Computed values

Task: estimate the PBE result for a (001) slab of MnCu₅ in P2/m (slab thickness = 12.7 Å).
Answer: net spin moment 0.62 Bohr magnetons per atom

Q: What does HSE06+D4 give for a (110) slab of SrCaSbI in P4/mmm (slab thickness = 16.5 Å)?
A: The electron affinity (EA) is 2.96 eV.